Calculated properties

formula	space group	case	functional	remark	result
cubic boron monoarsenide	-	carbon incorporated on the arsenic sublattice next to silicon incorporated on the boron sublattice, charge 0, C3v symmetry, local vibrational mode: the 5th highest of 9, in a phonon gap	r2SCAN	its lab check passed, but had no case like this	harmonic frequency 582 cm⁻¹; harmonic wavenumber ν̃ with the defect's carbon-12 atom replaced by carbon-13 581 cm⁻¹; harmonic wavenumber for ²⁸Si → ³⁰Si isotopic substitution at the Si atom of the defect 580 cm⁻¹
monoclinic zirconium(IV) oxide	No. 14	chlorine incorporated on the oxygen sublattice next to magnesium incorporated on the zirconium sublattice, charge -2, spin 1/2, on the O site with 3 Zr at a mean 2.09 Å, about C1 symmetry, nucleus: Mg with 5 O at 1.97 to 2.25 Å and 1 Cl at 2.35 Å, part of the defect, 4.63 Å from the atom with the most spin	DD-PBE0 on HSE06 geometries	-	e²qQ/h for ²⁵Mg -5.44 MHz; atomic spin population (Voronoi partitioning) 0.000 electrons
Q³ α-cristobalite SiO₂(101) surface (4.9 SiOH nm⁻²)	-	gain peak (mostly the bend of OH bonded to Al and Si) in the infrared difference spectrum (after less before, reacting groups only, field normal to the surface, 20 cm-1 line width) of the step O-SiMe3* + AlMe3 → O-AlMe2* + SiMe4 (earlier: SiMe3(NMe2) binds at O-H and loses NMe2 as HNMe2), cell covering 1.6 square nanometres	r2SCAN+rVV10	not checked against measurements; the product may have lower forms	gain in integrated IR intensity per cell, taken as that of one line of matching height 120 km/mol
HfCp2Cl2 adsorbed on bare RuO2(110)	-	coverage 0.85 per nm², intact	r2SCAN+rVV10	partly dissociated, with a bond stretched by over 18%; the slab's magnetism is unchecked; the slab's magnetism is probably much exaggerated; at best metastable, as a reacted form is lower in r2SCAN+rVV10	largest Hf-Cl bond length change upon adsorption 0.128 Å; largest C-C bond length change upon adsorption 0.118 Å
amorphous GeSe	-	reaction Ge-Se + H2O → Ge-OH + H-Se of one molecule with one Ge-Se bond, at one 2.52 Å bond picked for a low transition state, with the attacked Ge bonded to 3 Se, and the leaving Se to 2 Ge at an angle of 89° to the bond, at the transition state	r2SCAN+rVV10	a learned potential made the glass; the attacked bond doesn't fully break; a higher saddle may lie on the way	attacked-Ge Bader charge 0.96 e; QTAIM charge of the leaving Se atom -0.37 e; atoms-in-molecules (AIM) net charge of the molecule's oxygen -1.26 e; Bader charge on the transferred H atom 0.20 e
clean (001)-oriented monoclinic HfO₂ surface	-	F atom (in F4Mo; bonded to Mo, and to 2 Hf of the surface) of reacted MoF6 (split into F4Mo (on Hf and O) and 2 × F (on Hf)), 0.95 nm⁻² coverage	r2SCAN ΔSCF on r2SCAN+rVV10 geometries	not checked against measurements; the surface is metastable, as it has a lower form; other products may be lower	F 1s core-level shift (CLS) from the line of F bound to Mo in gas-phase MoF₆ -1.57 eV; initial-state contribution to the F 1s core-level shift relative to F bonded to Mo in gas-phase MoF₆ -0.55 eV; core-hole screening part of the F 1s CLS relative to F bonded to Mo in an isolated MoF₆ molecule -1.02 eV
isolated P atom on unsupported monolayer WS₂ (1H phase) with one upper-surface S vacancy	-	-	transition-state theory on rev-vdW-DF2 on r2SCAN+rVV10 geometries	not checked against measurements; bonds of the sheet break open; new bonds form within the sheet; a lower path may be missing; the atom probably desorbs more easily than it passes; rough, by a factor of ten or more; no tunnelling	log10 of the hopping rate through the sheet in s⁻¹ from the landing site of a guest approaching from above, 25 °C -98.2; log10 of the hopping rate through the sheet in s⁻¹ from the landing site of a guest approaching from above, 400 °C -36.4
cubic boron nitride	-	cobalt incorporated on the boron sublattice, charge -1, spin 3/2, about Td symmetry, nucleus: Co with 4 N at 1.82 Å, part of the defect and with the most spin	r2SCAN on HSE06 geometries	transition-metal guests' couplings missed their lab check; the orbital term is left out, and may be large; in a test radical the isotropic part was over 25% off the all-electron value	one-third of the trace of the ⁵⁹Co hyperfine tensor -75.6 MHz; axial part (A∥ − A_iso)/2 of the ⁵⁹Co hyperfine coupling 0.00 MHz
β-gallium sesquioxide	No. 12	molybdenum incorporated on the gallium sublattice, tetrahedral Ga site, charge state +1, 2 unpaired electrons, free-carrier scattering excluded, 1×10²⁰ cm⁻³ defects, direction-averaged	r2SCAN + T-matrix and Boltzmann transport	this method missed its lab check on dopants that give free carriers; the defect's scattering is probably a little low; leaves out scattering by the defect's spin or reorientation	LTC at 300 K with the defect modelled solely by changes in interatomic force constants 13.4 W m⁻¹ K⁻¹
antipolar Pbca ZrO₂ co-doped with 6.25% Al and 3.12% Si on the cation sublattice and charge-compensated by 1.56% vacancies on the O sublattice	-	fully relaxed, single Zr₂₉Al₂SiO₆₃ SQS	PBEsol	not checked against measurements; the polar phase is strongly distorted	total energy difference with respect to the polar Pca2_1 polymorph 18.9 meV per formula unit
hydrolysis of the Si-Si bond in Si(SiH₃)F₂-SiH₃ (a cluster model of silicon) in aqueous solution	-	no extra explicit waters, [etchant] = 1 mol/L, direct path with no adduct formed	ωB97M-V/C-PCM//B3LYP-D4	this method missed its lab check; the change with temperature is unreliable	log₁₀(k_TST/s⁻¹) per bond (pure H₂O, 80 °C) -8.8; log₁₀(k_TST/s⁻¹) per bond (pure H₂O, 160 °C) -5.6
MoSi2	I4/mmm	cleavage through a sheet of Nb on Mo sites in the (001) plane, C11b structure, 2.44 Nb per nm² or 1 per 4 primitive cells of the plane, neutral cell, cut between atomic planes 1.33 Å apart, with Si outermost on both sides	r2SCAN	-	rigid-body separation energy E_sep at a crack opening of 0.25 Å 0.386 J m-2; rigid-body separation energy E_sep at a crack opening of 0.45 Å 1.003 J m-2; rigid-body separation energy E_sep at a crack opening of 0.58 Å 1.449 J m-2; rigid-body separation energy E_sep at a crack opening of 0.65 Å 1.690 J m-2; rigid-body separation energy E_sep at a crack opening of 0.9 Å 2.516 J m-2; rigid-body separation energy E_sep at a crack opening of 1.4 Å 3.783 J m-2
rutile tin(IV) oxide	-	fluorine incorporated on the oxygen sublattice next to nitrogen incorporated on the oxygen sublattice, charge +1, spin 1/2, about C2v symmetry, nucleus: F with 3 Sn at 2.16 to 2.24 Å, part of the defect, 2.66 Å from the atom with the most spin	HSE06	in a test radical the isotropic part was over 25% off the all-electron value	smallest-magnitude principal value of the ¹⁹F hyperfine tensor -26.8 MHz; intermediate-magnitude principal value of the ¹⁹F hyperfine tensor -33.9 MHz; principal value of A(¹⁹F) with the largest magnitude -37.4 MHz; core contribution to the ¹⁹F Fermi-contact hyperfine coupling 2.46 MHz
AlN(10-10), with one OH on each top Al and one H on each top N	-	surface O atom (bonded to 2 H and Al; donating 2 H bonds to O; level with the adsorbate-free surface's top heavy atom) beside reacted WF6 (turned into F6OW (with O from the slab, on Al)), coverage 1.08 per nm²	r2SCAN+rVV10	the surface is metastable, as it has a lower form; other products may be lower	shortest O–H bond length 0.99 Å; d_max(O–H) 1.03 Å; O–Al bond length 1.85 Å; shortest donated H-bond distance d(H···O) 1.49 Å
α-Al2O3	R-3c	Mo on Al's site, charge 0, spin 3/2, about C3 symmetry, nucleus: Mo with 6 O at 2.03 to 2.08 Å, part of the defect and with the most spin	HSE06	transition-metal guests' couplings missed their lab check; the orbital term is left out, and may be large	smallest-magnitude principal value of the ⁹⁵Mo hyperfine tensor 90.8 MHz; intermediate-magnitude principal value of the ⁹⁵Mo hyperfine tensor 92.5 MHz; ⁹⁵Mo HFC tensor principal component (largest in magnitude) 92.5 MHz; core contribution to the Fermi contact term of ⁹⁵Mo 16.6 MHz
the reaction SiH3Br* → SiH3* + Br* on Si-terminated HfSi(210) (axes b < c < a)	-	-	harmonic transition-state theory on r2SCAN+rVV10//rev-vdW-DF2	the same calculation in rev-vdW-DF2 missed its lab check on barriers; it probably has a faster way to split	log10 of the forward rate coefficient in s⁻¹ at 200 °C 6.9; log10 of the forward rate coefficient in s⁻¹ at 300 °C 7.9; log10 of the forward rate coefficient in s⁻¹ at 400 °C 8.7; lg(k_rev/s⁻¹) at 300 °C, site-normalised, unit coverages 4.6; log10 of the reaction probability per gas-surface collision at 300 °C 0.0
H₂(ads) → 2 H(ads) on Al/Rh-terminated RhAl(110), H precoverage 13.8 nm⁻²	-	1.01 nm² of surface per periodic cell	RPBE//rev-vdW-DF2	not checked against measurements	ΔE_rxn (species adsorbed separately) 0.13 eV
pristine GaSb(110)	-	etch step CH2F2(g) → CH2F (on 1 Sb) + F (on 1 Ga) (CH2F2 breaking its C-F bond), computational cell spanning 1.58 nm² in the surface plane	rev-vdW-DF2//r2SCAN+rVV10	not checked against measurements	Ea (from the adsorbed state) 0.80 eV; transition state energy ETS referenced to the free reactants 0.55 eV; ΔE‡_rev 1.26 eV; overall energy barrier (largest rise from any state to a later one) 0.80 eV
amorphous 2:1:3 indium-gallium-zinc oxide	-	O atom (bonded to 2 In and 2 Zn; 2.61 Å from the defect) at an O vacancy holding one H (charge +1; as H on metal; the missing O was bonded to 3 In and 1 Zn; nearest metals In at 2.0 Å, In at 2.1 Å, Zn at 2.5 Å, In at 2.6 Å and Zn at 3.2 Å)	r2SCAN	not checked against measurements; a learned potential made the glass; without the cell's charged background, about 0.2 eV higher per unit of positive charge; with the core hole its sign may differ	O 1s BE shift (initial state only) vs. mean O BE of the defect-free film 0.09 eV; defect-induced initial-state shift in the O 1s binding energy of the same atom 0.34 eV
Si vacancy defect near the (001) Si/HfO₂ interface	-	1.6 Å into the Si from interface 2, the lower (001) face of Si against HfO2, at a site bonded to 4 Si	TASK	one site in one model; one charge is only metastable; a nearby site is lower; a lower state of another sort isn't counted; includes a wider rearrangement of the stack; not converged with the cell's size; a charge may be bound only by the small cell; the same calculation in HSE06 missed its lab check	thermodynamic charge-state transition energy (0/-1) from the top of the silicon valence band -0.03 eV
amorphous 2:1:1 indium-gallium-zinc oxide	-	Ga atom (bonded to 4 O; 3.23 Å from the defect) at interstitial H (charge +1; as a hydroxyl; nearest metals Zn at 2.5 Å, In at 2.5 Å, Ga at 2.7 Å, In at 2.7 Å and In at 2.9 Å)	r2SCAN	not checked against measurements; a learned potential made the glass; includes a lasting rearrangement of the glass; without the cell's charged background, about 0.2 eV higher per unit of positive charge; with the core hole its sign may differ	Ga 1s BE shift (initial state only) vs. mean Ga BE of the defect-free film -0.63 eV; defect-induced initial-state shift in the Ga 1s binding energy of the same atom -0.15 eV
monolayer MoS2, with one top S in 16 missing	-	etch step COF2(g) → COF (near the surface, with no covalent bond to it) + F (on 3 Mo) (COF2 breaking its C-F bond), 1.40 nm² cell	rev-vdW-DF2//r2SCAN+rVV10	not checked against measurements	energy change on adsorption of the intact reactant (negative if bound) -0.23 eV; product energy minus the sum of the isolated reactant energies 0.69 eV
amorphous 2:1:2 indium-gallium-zinc oxide	-	O atom (bonded to 1 In, 1 Ga and 2 Zn at 1.95 to 2.18 Å), quenched sample no. 7, free of defects	r2SCAN with semicore states	such values missed their lab check; a learned potential made the glass	¹⁷O quadrupolar coupling constant C_Q 2.39 MHz
fourth transition state in the aqueous cleavage of the Si-O bond of Si(NH2)(OH)2-OSiH3 (a cluster model of silicon oxynitride) by H3PO4 with H3O⁺	-	3 further explicit waters, etchant at 1 mol/L, its parts already together, associative path; at this point: Si-O breaks and H transfer	B3LYP-D4/C-PCM	-	Si–O(leaving group) distance 1.654 Å; magnitude of the imaginary wavenumber 72 cm⁻¹
aqueous In(OH)F(H₂O)-NHIn(OH)₂(H₂O) + F⁻ reaction (In–N cleavage, InN cluster model)	-	3 additional explicit H₂O, etchant at 1 mol L⁻¹, path starting with binding of the new group at the metal center	ωB97M-V/SMD//B3LYP-D4	this method missed its lab check; the metal has fewer neighbors than in many solids, so may react far more easily than its film; the metal may hold too few waters; ωB97M-V's barriers on metals are below measured ones; forms with a further bridge, which can be much lower, were left out	gas-phase electronic term ΔE‡_gas of the Gibbs energy of activation at 25 °C 22.6 kJ/mol; ZPE correction to the activation free energy at 25 °C 0.7 kJ/mol; entropic contribution (−TΔS‡) to the Gibbs free energy of activation at 25 °C 1.0 kJ/mol
H2O adsorbed on Mo(321) precovered with 7.2 Cl per nm²	-	1.11 nm² cell	RPBE//rev-vdW-DF2	the same calculation in rev-vdW-DF2 missed its lab check on clean surfaces	adsorption energy E_ads (negative = bound) -0.08 eV; shift in adsorption energy vs. the clean surface (positive if weaker) 0.39 eV
hydroxyl-covered wurtzite-type ZnO(0001) bearing 5.6 bridge-bonded OH groups per square nanometer	-	surface Zn atom (bonded to 4 O; 1.3 Å below the adsorbate-free surface's top heavy atom; one of 2 alike) beside intact adsorbed AlCl3, 0.92 nm⁻² coverage	r2SCAN ΔSCF on r2SCAN+rVV10 geometries	its lab check passed, but had no case like this; the slab has an unscreened polarization field; partly dissociated, with a bond stretched by over 18%; at best metastable, as a reacted form is lower; a bond of the surface opens	final-state relaxation term in BE(Zn 2p3/2) − BE(substrate Zn 2p3/2) 0.23 eV
polar orthorhombic (Pca21) Hf₀.₅Zr₀.₅O₂ with Mg on 6.25% of the cation sites and Nb on 12.5% of the cation sites	-	stress-free, one Hf₁₃Zr₁₃Nb₄Mg₂O₆₄ SQS, homogeneous ferroelectric reversal along the tetragonal-mediated path	r2SCAN+rVV10	this method missed its lab check; the tetragonal structure is distorted; real films switch at far lower fields	intrinsic switching field from the maximum slope of the energy path, forward 9.3 MV/cm; intrinsic Ec from the steepest slope of the path (backward) 12.1 MV/cm
P6₃mc phase of ZnO with 1.39% of its zinc atoms replaced by yttrium (5.9×10²⁰ cm⁻³)	-	neutral dopants arranged periodically, fixed undoped r2SCAN cell, without spin-orbit interaction	r2SCAN	the same calculation in HSE06 missed its lab check	BM shift (undoped host, RBA, same electron density n) 0.956 eV; electron optical mass (pristine host, rigid-band model, same carrier concentration) 0.395 mₑ; rigid-band unscreened plasma energy of the pristine host at equal electron density 1.43 eV
amorphous gallium zinc oxide with an atomic Ga:Zn ratio of 1:1	-	O atom (bonded to 2 Ga and 2 Zn; 2.80 Å from the defect) at an O vacancy holding one H (charge -1; as H on metal; the missing O was bonded to 2 Ga and 2 Zn; nearest metals Ga at 1.7 Å, Zn at 2.1 Å, Ga at 2.3 Å, Zn at 2.4 Å and Zn at 2.8 Å)	LAK on r2SCAN geometries	such values missed their lab check; a learned potential made the glass; it may ionize in a larger cell; metals trap two of the electrons	¹⁷O quadrupolar coupling constant C_Q 3.05 MHz
the gas-phase protolysis Ta(CH3O)Br4 + CH3OH → Ta(CH3O)2Br3 + HBr	-	-	ωB97X-D3(BJ)	-	length of the reacting Ta–Br bond in the first reactant 2.48 Å; Mayer bond order of the first reactant's reacting tantalum–bromine bond 1.12; Hirshfeld stockholder charge of the first reactant's tantalum atom 0.56 e; separation between the H and O atoms of the second reactant's reacting bond 0.96 Å; Mayer bond order (MBO) of the reactive H–O bond in the second reactant 0.98
As in the Si dangling-bond site backed by two Si and one O, near the interface between HfSiO₄ and Si(001)	-	0.6 Å deep in Si, interface 2, bottom Si(001)/HfSiO₄ interface	r2SCAN	one site in one model; not checked against measurements	passivation reaction energy (negative if exothermic) exchanging atoms with grey As and Si (Fermi level at mid-gap of Si) -0.02 eV